Computed values

According to PBEsol, the V_F⁰ defect in rhombohedral InCoF6 (indium cobalt fluoride) in R-3, #148 (32-atom cell) has a density of states within about 0.4 eV of the Fermi energy of 0.472 states/eV per atom, a spin polarization near the Fermi level of -98.11 %, a net magnetic moment of the simulation cell (spin only) of 15 μB and a highest spin magnetic moment among all atomic sites of 3.034 μB.

According to B3LYP, Te substituting for S (site 2 of 2) in MgCu2SiS3Se in Cm (1 in 12) has a calculated maximum gap around the Fermi energy of 2.587 eV and a calculated energy gap between occupied and unoccupied states of 2.587 eV.

According to LDA, the V_Al⁰ defect (site 1 of 2) in triclinic In4GaAl2As7 (indium gallium aluminum arsenide) in P1, #1 (28-atom cell, from the pure elements) (remark: doubtful: it includes the strain energy of another functional's geometry) has an E_f of 3.81 eV.

According to PBEsol, the Ca_Mg defect in tetragonal NaMgSb (sodium magnesium antimonide) in P4/nmm, #129 (1 in 16) has a calculated maximum gap around the Fermi energy of 1.018 eV and a calculated energy gap between occupied and unoccupied states of 1.018 eV.

According to HSE06, the orthorhombic intermetallic ScZr2In3 (100) surface in Cmmm, #65 (8.8 Å film) has a calculated electronic band gap of 0.00 eV.

According to mBEEF, La2Ag2O5 in C2/m (remark: doubtful: it includes the strain energy of another functional's geometry) has a ΔHf of -2.17 eV atom⁻¹.

At the TM level, cubic ScVF6 (scandium vanadium fluoride) in Fm-3m, #225 shows a spin polarization near the Fermi level of 100 % and a highest spin magnetic moment among all atomic sites of 1.834 μB.

According to HSE06, the orthorhombic Hg2MgSSe2 (110) surface in Cmc21, #36 (12.6 Å film) has a calculated electronic band gap of 1.88 eV.

According to MACE-MPA-0 (machine-learned potential), tetragonal intermetallic Y3RuNi2 in P4/mmm, #123 has a ΔHf of -0.37 eV atom⁻¹.

At the PBEsol level, the hexagonal intermetallic Y2Pt3Cu (10-10) surface in P63/mmc, #194 (4.7 Å film) shows a surface energy per unit area of 1.69 J/m2.

According to OFR2, orthorhombic intermetallic Nb6Mo5Rh in Immm, #71 has a density of states within about 0.4 eV of the Fermi energy of 0.599 states/eV per atom.

According to PBEsol, a neutral Sr vacancy (20-fold site) in Sr3Pd8Au in C2/m (36-atom cell, from the pure elements) has an E_f of 4.20 eV.